DFT results

According to vdW-DF3-opt2, a neutral Ge-on-S antisite (site 1 of 3) in Ge8S3Te5 in Pm (32-atom cell, from the pure elements) (remark: doubtful: it includes the strain energy of another functional's geometry) has a formation energy of 1.6 eV.
According to HSE06 hybrid DFT, Al4AsIn2P5 in P3m1 has a formation energy of -0.6 eV/atom.